{"formula": "amorphous phase of InGaZnO4 (3 K/ps quench)", "case": "Zn atom (bonded to 5 O at 1.92 to 2.17 Å), undefected host, quenched structure no. 6", "xc": "r²SCAN", "remark": "such values missed their lab check; a learned potential made the glass; the sign means little, as η is near 1", "⁶⁷Zn C_Q [MHz]": -14.2, "quadrupole asymmetry parameter η": 0.92}
{"formula": "amorphous In-Zn mixed oxide with a molar In-to-Zn ratio of 1:1", "case": "Zn atom (bonded to 4 O; 3.37 Å from the defect) at an O vacancy holding one H (charge +1; as H on metal; the missing O was bonded to 1 In and 2 Zn; nearest metals Zn at 1.7 Å, Zn at 1.9 Å, In at 2.2 Å, Zn at 3.3 Å and Zn at 3.5 Å)", "xc": "HSE06 on r2SCAN geometries", "remark": "such values missed their lab check; a learned potential made the glass", "⁶⁷Zn C_Q [MHz]": 25.6}
{"formula": "amorphous Ga-Zn mixed oxide with a molar Ga-to-Zn ratio of 1:5", "case": "Zn atom (bonded to 4 O at 1.95 to 2.05 Å), undefected host, quenched structure no. 5", "xc": "HSE06 on r2SCAN geometries", "remark": "such values missed their lab check; a learned potential made the glass", "⁶⁷Zn C_Q [MHz]": 22.8}
{"formula": "amorphous In-Zn mixed oxide with a molar In-to-Zn ratio of 1:3", "case": "Zn atom (bonded to 4 O; 2.92 Å from the defect) at an O vacancy with one H 2.1 Å away (charge -1; as H on metal; the missing O was bonded to 2 In and 2 Zn; the metals nearest to the vacant site are Zn at 1.7 Å, In at 2.0 Å, Zn at 2.3 Å, In at 2.6 Å and Zn at 2.6 Å)", "xc": "HSE06 on r2SCAN geometries", "remark": "such values missed their lab check; a learned potential made the glass; it may ionize in a larger cell; metals trap two of the electrons, and in HSE06 such forms are almost never as stable as charge +1", "⁶⁷Zn C_Q [MHz]": -14.8}
{"formula": "amorphous In-Zn mixed oxide with a molar In-to-Zn ratio of 2:1", "case": "Zn atom (bonded to 4 O; 3.83 Å from the defect) at an O vacancy with one H 2.7 Å away (charge -1; as H on metal; the missing O was bonded to 3 In and 1 Zn; the metals nearest to the vacant site are In at 1.5 Å, In at 2.1 Å, Zn at 2.2 Å, In at 2.4 Å and In at 3.7 Å)", "xc": "HSE06 on r2SCAN geometries", "remark": "such values missed their lab check; a learned potential made the glass; it may ionize in a larger cell; metals trap two of the electrons, and in HSE06 such forms are almost never as stable as charge +1", "⁶⁷Zn C_Q [MHz]": 10.3}
{"formula": "amorphous Ga-Zn mixed oxide with a molar Ga-to-Zn ratio of 1:1", "case": "Zn atom (bonded to 5 O; to 6 O without the defect; 3.68 Å from the defect) at interstitial H (charge -1; as H on metal; nearest metals Zn at 1.7 Å, Zn at 1.7 Å, Ga at 2.6 Å, Ga at 3.0 Å and Zn at 3.4 Å)", "xc": "LAK on r2SCAN geometries", "remark": "such values missed their lab check; a learned potential made the glass; the structure isn't a minimum in HSE06; usually not the lowest form at this charge", "⁶⁷Zn C_Q [MHz]": -31.7}
{"formula": "amorphous In-Ga-Zn oxide (In:Ga:Zn = 1:1:2)", "case": "Zn atom (bonded to 4 O; 3.07 Å from the defect) at an O vacancy with one H 3.1 Å away (charge -1; as H on metal; the missing O was bonded to 2 Ga and 1 Zn; the metals nearest to the vacant site are In at 1.8 Å, Zn at 2.1 Å, Ga at 2.7 Å, In at 3.0 Å and Ga at 3.1 Å)", "xc": "r²SCAN", "remark": "such values missed their lab check; a learned potential made the glass; it may ionize in a larger cell; metals trap two of the electrons, and in HSE06 such forms are almost never as stable as charge +1", "⁶⁷Zn C_Q [MHz]": -18.3, "quadrupole asymmetry parameter η": 0.52}
{"formula": "amorphous In-Zn oxide (In:Zn = 5:1)", "case": "Zn atom (bonded to 4 O; 3.84 Å from the defect) at an O vacancy holding one H (charge -1; as H on metal; the missing O was bonded to 4 In; nearest metals In at 1.9 Å, In at 2.0 Å, In at 2.3 Å, In at 2.9 Å and Zn at 3.7 Å)", "xc": "HSE06 on r2SCAN geometries", "remark": "such values missed their lab check; a learned potential made the glass; it may ionize in a larger cell; metals trap two of the electrons, and in HSE06 such forms are almost never as stable as charge +1", "⁶⁷Zn C_Q [MHz]": 24.3}